Computed values

crystal, space group, system, method, remark, result
ZrS, "P4/nmm, No. 129", "(100) slab, t_film = 16.1 Å", MS1, -, electron work function 3.17 eV
In4NAs3, Amm2, "S substituting for As (site 1 of 2), 1 in 12", r2SCAN meta-GGA, -, energy of substitution -1.11 eV
Mn2Ag2AlS6, "C2/m, No. 12", "(110) slab, t_film = 9.7 Å", r2SCAN meta-GGA, -, E_vac − E_CBM 5.50 eV
Sc4SbTeSeS, "P2/m, No. 10", -, HSE06 hybrid DFT, -, electronic density of states near the Fermi level (within about 0.4 eV) 0.367 states/eV per atom; arithmetic mean of the Voigt and Reuss shear moduli 50.34 GPa; VRH Young's modulus 125.4 GPa; maximum phonon frequency at Γ (simulation cell) 324.4 cm^-1; mixing energy relative to Sc4SbTeSe2 and Sc4SbTeS2 in the P2/m structure -9.343 meV atom⁻¹; isotropic Poisson ratio (VRH) 0.245
Y2Fe3Si, "P6_3/mmc, No. 194", "(10-10) slab, t_film = 8.8 Å", r2SCAN meta-GGA, -, electronic density of states near the Fermi level (within about 0.2 eV) 0.713 states/eV per atom; near-EF spin polarization -50.53 %
Ta11Nb, "Cmmm, No. 65", -, GGA-PBEsol, -, elastic Debye temperature θD 263.8 K
GaAl2N3, -, "(010)-oriented film, slab thickness ca. 14 Å, Miller indices {110} in the underlying cubic lattice, B substitution at the outermost Al positions", HSEsol, -, E_vac − E_CBM 3.47 eV
ordered Cd0.8Zn0.2Se0.4Te0.6, "Imm2, No. 44", "neutral cadmium vacancy (site 4 of 4), simulation box of 30 atoms", N12, "doubtful: the moment doesn't fit the electron count, so bands are partly filled on this k-mesh", total spin moment per cell 0.743 Bohr magnetons; maximum site-projected spin moment 0.115 Bohr magnetons
SnSi2N4, "Cc, No. 9", "neutral tin vacancy, simulation box of 28 atoms", GGA-PBEsol, -, calculated widest band gap in the vicinity of the Fermi level 1.291 eV; calculated highest occupied to lowest unoccupied eigenvalue gap 0.000 eV
Zr4Ru, "I4/m, No. 87", "(100) slab, t_film = 11.7 Å", optB88-vdW, doubtful: it includes the strain energy of another functional's geometry, surface formation energy 2.03 J/m^2
Ni3AuInBi, "P3m1, No. 156", "neutral nickel vacancy (next to 2 Au, 3 Bi, 3 In and 6 Ni), pure-element reservoirs, 36-atom supercell", GGA-PBEsol, -, formation energy E_f -0.41 eV
ScSe5, "Cmcm, No. 63", "2D form, 1 monolayer", r2SCAN+D3(BJ), -, formation energy per atom -0.63 eV/atom